First-principles data

SrAg<sub>5</sub>In (100) (No. 119) (3.6 Å film) was studied in r²SCAN, where its average nearest-neighbor distance ⟨d<sub>NN</sub>⟩ equals 2.838 Å, its geometric slab thickness excluding atomic radii equals 2.737 Å and its shortest interatomic distance equals 2.737 Å. Within r²SCAN, Rh<sub>4</sub>Co (001) (No. 12) (16.8 Å film) is found to have a surface formation energy of 2.4 J m-2. ordered PbS<sub>0.75</sub>Se<sub>0.25</sub> (001) (No. 11) (11.9 Å film) was studied in DFT-LDA (remark: doubtful: it includes the strain energy of another functional's geometry), where its surface formation energy equals 0.3 J m-2. Li3SmBi2 (P-3m1) was studied in r²SCAN, where its magnetic moment equals 0.9 μB/atom. Within HSE, the point defect Sr<sub>Ca</sub> in CaRuZn (No. 12) (1 in 12) (remark: doubtful: the cell isn't fully relaxed) is found to have a substitution energy of 0.6 eV. Bi<sub>3</sub>Sb<sub>3</sub>S<sub>4</sub>Te<sub>5</sub> (No. 1) was studied in SCAN, where its conduction-band effective mass equals 0.20 m_e. Within vdW-DF2, Cu<sub>2</sub>GeO<sub>3</sub> (No. 9) (remark: doubtful: the gap is so narrow that the bands may be inverted) is found to have a hole effective mass m<sub>h</sub>* harmonically averaged over directions of 4.375 m_e. Within HISS, a (100) surface slab of FeCo<sub>2</sub>Pt (about 7 Å thick) is found to have a magnetic moment of 1.9 μB/atom.